First-principles data

(11-20)-oriented O3-type sodium titanium disulfide surface, 10.4 Å thin film | HISS | density of states N(E) averaged over approximately EF ± 0.2 eV 0.205 states/eV per atom
hexagonal Ta2Mo5C3N4 [P-6m2], B substitutional on C (next to 3 Mo and 3 Ta), B doping level: 11.1% | hybrid DFT (HSE06) | density of states N(E) averaged over approximately EF ± 0.4 eV 0.336 states/eV per atom
monoclinic Sc2CoSiGe [C2/m] | r²SCAN+rVV10 | volume 16.2 Å3/atom
monoclinic PbCd3Se2Te2 [Cm], Sb substitutional on Se (4-fold site), 1 out of 8 | MACE-MPA-0 (machine-learned potential) | substitutional energy 1.09 eV
ZrTiSnS6, neutral Zr-on-Sn antisite in a sheet, 36-atom cell | vdW-DF3-opt1 | electron affinity 5.97 eV
AgIn4SbSe8 [R3m], neutral Sb-on-In antisite (4-fold site), 28-atom cell, from the pure elements | r²SCAN+SOC (remark: doubtful: it includes the strain energy of another functional's geometry) | defect formation enthalpy ΔHf 1.47 eV
(110)-oriented fluorite-type PtSn2 surface, 11.4 Å thin film | DFT-LDA | density of states N(E) averaged over approximately EF ± 0.2 eV 0.445 states/eV per atom
Rh4Ni5 [I4/mmm], (100) surface, 15.5 Å film | SevenNet-0 (machine-learned potential) | specific surface energy 2.32 J m⁻²
cubic Ba2HfFeO6 [Fm-3m], neutral Ba vacancy, 30-atom simulation cell, with respect to the elemental phases | DFT (PBEsol) | defect formation enthalpy ΔHf 7.02 eV
TiSe [P-6m2] | r²SCAN+SOC | density of states N(E) averaged over approximately EF ± 0.2 eV 0.194 states/eV per atom | average band velocity magnitude at EF 2.316 10⁵ m/s
(100)-oriented tetragonal RbMgAgTe2 surface [I-4m2], 13.4 Å thin film | hybrid DFT (HSE06) (remark: doubtful: the cells may differ in a second way, such as a distortion that only some of them made, so their differences needn't come from the stated change) | slab thickness between the outermost nuclei 15.83 Å
monoclinic HgTl2PbBr4 [C2/m] | DFT (r2SCAN) | K0 17 GPa
(110)-oriented tetragonal Sc2InAlN4 surface [P4/mmm], 11.1 Å thin film | HSE12 | theoretical band gap 1.85 eV
rhombohedral Hf3TiS8 [R-3m] | MACE-MPA-0 (machine-learned potential) | volume 22.5 Å3/atom
bcc elemental iron [Im-3m] | DFT (r2SCAN) | density of states N(E) averaged over approximately EF ± 0.4 eV 0.773 states/eV per atom | spin polarisation of the electronic states near the Fermi level -33.70 % | highest spin moment of any atom 2.679 μ_B; vs experiment: ordered moment 2.18 μB (for Fe, net of 3d and 4s parts, neutron diffraction)
monoclinic TaOCl2Br [C2/m], S substitutional on Cl (2-fold site), 1 out of 12 | optPBE-vdW | net spin magnetization integrated over the cell 1.002 μ_B | highest spin moment of any atom 0.513 μ_B